TASK run on In_Hf near the a-HfO2/a-In3GaZn2O8 interface, 0.0 Å from interface 1 in a-In3GaZn2O8, coordinated by 6 O (remark: one site in one model; involves a charge at which the stack's own anions bond to each other; the same calculation in HSE06 missed its lab check) finished: spacing of the (q/q−1) and (q+1/q) charge transition levels, U_eff = ε(q/q−1) − ε(q+1/q), at q = 0 = -0.62 eV
HSE run on interstitial H near the interface of HfO2/SiO2 on Si0.75Ge0.25(001) strained to Si, 0.0 Å into the Si0.75Ge0.25 from interface 1, the upper (001) face of Si0.75Ge0.25 against SiO2, bonded to 1 Ge + 1 Si at charge +1, bonded to 1 Si at charge -1 (remark: one site in one model; this method missed its lab check) finished: spacing of the (q/q−1) and (q+1/q) charge transition levels, U_eff = ε(q/q−1) − ε(q+1/q), at q = 0 = 0.20 eV
TASK run on Ge on Ga's site near the interface of amorphous Al2O3 on amorphous InGa3Zn2O8, 0.6 Å into the amorphous InGa3Zn2O8 from interface 1, at a site bonded to 4 O (remark: one site in one model; the same calculation in HSE06 missed its lab check) finished: spacing of the (q/q−1) and (q+1/q) charge transition levels, U_eff = ε(q/q−1) − ε(q+1/q), at q = 0 = -1.27 eV
r²SCAN run on H_i near the interface of In0.5Ga0.5As grown pseudomorphically on InP(001), 1.1 Å into InP off interface 1, relaxed to 1 P bond(s) at charge +1 and to 2 In bond(s) at charge -1 (remark: one site in one model; its depth differs with its charge; the same calculation in HSE06 missed its lab check) finished: spacing of the (q/q−1) and (q+1/q) charge transition levels, U_eff = ε(q/q−1) − ε(q+1/q), at q = 0 = -0.56 eV
HISS run on a Si vacancy near the interface of SiO2 on Si0.75Ge0.25(110) strained to Si, 0.8 Å into the Si0.75Ge0.25 from interface 2, at a site bonded to 1 O + 3 Si (remark: one site in one model; includes a wider rearrangement of the stack; its rebonding leaves an atom further out short of a bond; not converged with the cell's size; the same calculation in HSE06 missed its lab check) finished: spacing of the (q/q−1) and (q+1/q) charge transition levels, U_eff = ε(q/q−1) − ε(q+1/q), at q = +1 = -0.26 eV, spacing of the (q/q−1) and (q+1/q) charge transition levels, U_eff = ε(q/q−1) − ε(q+1/q), at q = 0 = 1.75 eV
HSE run on V_Ga near the interface of pseudomorphic Al0.25Ga0.75N on GaN(0001), 6.2 Å into GaN from interface 1, Ga-polarity (0001) face of GaN touching Al0.25Ga0.75N, 4 bonds to N (remark: one site in one model; this method missed its lab check) finished: spacing of the (q/q−1) and (q+1/q) charge transition levels, U_eff = ε(q/q−1) − ε(q+1/q), at q = -1 = 0.43 eV, spacing of the (q/q−1) and (q+1/q) charge transition levels, U_eff = ε(q/q−1) − ε(q+1/q), at q = -2 = 0.41 eV
TASK run on Si on Hf's site near the interface of monoclinic HfO2(001) on amorphous SiO2, d = 0.4 Å from interface 2 into the monoclinic HfO2 layer, site with 7 O nearest neighbours (remark: one site in one model; includes a wider rearrangement of the stack; the same calculation in HSE06 missed its lab check) finished: spacing of the (q/q−1) and (q+1/q) charge transition levels, U_eff = ε(q/q−1) − ε(q+1/q), at q = 0 = 5.27 eV
HISS run on V_Ga near the Al2SiO5/(0001)-oriented GaN interface, 6.1 Å into GaN from interface 1, Ga-polarity (0001) face of GaN touching Al2SiO5, 4 bonds to N (remark: one site in one model; the defect moves or rebonds away from this site; a broken-symmetry spin state; the same calculation in HSE06 missed its lab check) finished: spacing of the (q/q−1) and (q+1/q) charge transition levels, U_eff = ε(q/q−1) − ε(q+1/q), at q = +1 = -0.16 eV